First-principles data

## CsTa₈Si₈N₂₀ in #187
r2SCAN results
calculated E_gap: 0.00 eV

## AuVMoO₆ in #11
r2SCAN+U results
total magnetic moment per atom: 0.00 μ_B/atom

## OsSiS in Pmn21
r2SCAN+rVV10 results
crystallographic density D_x: 9.15 g/cm³
energy above the lowest-energy combination of other phases: 84 meV/atom
cohesion energy: 5.92 eV per atom

## SrAcAlTiO₆ in #131
r2SCAN results
calculated E_g (direct): 3.22 eV

## Ba₂La₂FeCrTi₂O₁₂ in #6
r2SCAN results
crystallographic density D_x: 6.38 g/cm³
energy above the lowest-energy combination of other phases: 36 meV/atom
cohesion energy: 6.34 eV per atom

## Sr₃TaF₁₁ in #63
r2SCAN+rVV10 results
calculated E_g (direct): 6.71 eV

## Al₁₃O₉ in #26
r2SCAN+rVV10 results
shear modulus: 37 GPa
Young's modulus (Y): 95 GPa

## Sr₃O₂(SO₄) in #36
HSE06 results
total magnetic moment per atom: 0.00 μ_B/atom

## ZnSc₁₁N₁₂ in #65
PBEsol results
total magnetic moment per atom: 0.00 μ_B/atom

## PdGaGeIrTe₂(100) in #14, slab: large
the study of adsorption in HSE06 (starting from r2SCAN+rVV10's structures) results
ΔE_ads(CO) at the HSE06 level: -0.58 eV

## TlGaF₆ in #148
r2SCAN+rVV10 results
total magnetic moment per atom: 0.00 μ_B/atom

## La2O2(O2) in P3121, (01-13) surface
r2SCAN results
surface energy per unit area: 0.75 J/m2